MACE-MPA-0 (machine-learned potential) run on PbZrS2F2, neutral Pb(Zr) in a sheet, 24-atom supercell, referenced to the pure elements finished: E_f = 2.9 eV
GGA-PBE run on Mg2GeSiO6 (R3), neutral O vacancy (site 2 of 2), 40-atom cell, from the pure elements finished: E_f = 4.8 eV